Computed values

## anatase HfO2 [I41/amd]
PBE0@PBE results
calculated electronic band gap: 6.97 eV
expt.: HfO2 (amorphous): band gap = 5.7 eV (electron energy loss spectroscopy)

## In2PAs [P-4m2, No. 115]
HSE06@PBE results
calculated electronic band gap: 0.77 eV

## NaBiSe2 [R-3m]
vdW-DF-cx results
calculated electronic band gap: 1.19 eV

## Cd4SSe2Te [Cm, No. 8], -3% [010] uniaxial strain, lateral dimensions fixed
AM05 results
calculated electronic band gap: 0.43 eV

## indium monosulfide [P6_3/mmc, No. 194], lattice parameters set to InSe values
HSE06@PBE results
calculated electronic band gap: 1.10 eV
expt.: unstrained InS (orthorhombic, Pnnm): band gap = 1.9 eV

## lithium iodide [Fm-3m, No. 225]
GW (G₀W₀@PBE) results
calculated electronic band gap: 5.96 eV
expt.: band gap = 6.1 eV (rock salt, mostly low-temperature values)

## ZrTi3O8 [P1, No. 1], (001)-plane biaxial strain: +1%
LAK results
calculated electronic band gap: 2.86 eV

## willemite-II Si3N4 [I-43d], at 12 GPa
PBE0@PBE results
calculated electronic band gap: 6.31 eV
expt.: Si3N4 (amorphous) at ambient pressure: band gap = 5.0 eV (approximate value)

## Nb4VSe8 [P6_3/mmc, No. 194], P = 4 GPa
r²SCAN+D3(BJ) results
calculated electronic band gap: 0.00 eV

## Mo2PtAg [Pmm2, No. 25], -2.4% uniaxial deformation along [010]
vdW-DF-cx results
calculated electronic band gap: 0.00 eV

## K6ZnTe4 [P6_3mc, No. 186], (0001)-plane biaxial strain: -2%
HSE06@PBE results
calculated electronic band gap: 2.43 eV

## AgZn2InSe4 [I-42m, No. 121], P = 0.5 GPa
PBE results
calculated electronic band gap: 0.41 eV

## HfTiO4 [I41/a]
RPBE results
calculated electronic band gap: 3.24 eV
expt.: HfTiO4 (orthorhombic, Pbcn): optical gap = 3.42 eV (film, annealed, indirect allowed transition, XPS Hf:Ti 0.38:0.62, optical absorption)

## Y2ScGaN4 [P4mm, No. 99], lattice parameters set to Y2ScInN4 values
LDA results
calculated electronic band gap: 0.35 eV

## In2SbAlN4 [I-4]
r²SCAN results
calculated electronic band gap: 0.24 eV

## MgCdSTe [P3m1, No. 156]
GW (G₀W₀@PBE) results
calculated electronic band gap: 1.64 eV